DFT results

Within PET-OMAD-S (machine-learned potential), ZrPt5Zn4 (P4/mmm) is found to have a shear modulus (Hill average) of 60.02 GPa, a Young's modulus (Hill average) of 162.0 GPa, an elastic constant C11 of 253.2 GPa, an elastic constant C12 of 125.2 GPa, an elastic constant C13 of 162.5 GPa and an elastic constant C33 of 211.8 GPa.

Within PET-OMAD-S (machine-learned potential), Zn3HgGe2Te8 (C2) is found to have a shear modulus (Hill average) of 19.39 GPa, a Young's modulus (Hill average) of 48.80 GPa, a highest zone-centre vibration of the computed cell of 234.0 cm⁻¹, an energy of mixing from Hg2GeTe4 and Zn2GeTe4 in the I-4 structure of 0.434 meV/atom, a Poisson's ratio (Hill average) of 0.259 and a longitudinal speed of sound in a polycrystal of 3.088 km/s.

orthorhombic Al5PAsSb3 (Imm2) was studied in PET-MAD-S 1.6 (machine-learned potential), where its shear modulus (Hill average) equals 34.14 GPa, its Young's modulus (Hill average) equals 85.78 GPa, its Poisson's ratio (Hill average) equals 0.256, its Vickers hardness (empirical estimate) equals 5.156 GPa, its longitudinal speed of sound in a polycrystal equals 5.207 km/s and its transverse speed of sound in a polycrystal equals 2.981 km/s.

Y7Pt2Se2 (Imm2) was studied in MACE-MPA-0 (machine-learned potential), where its shear modulus (Hill average) equals 30.64 GPa, its Young's modulus (Hill average) equals 80.03 GPa, its Poisson's ratio (Hill average) equals 0.306, its longitudinal speed of sound in a polycrystal equals 3.989 km/s, its transverse speed of sound in a polycrystal equals 2.109 km/s and its elastic Debye temperature equals 238.0 K.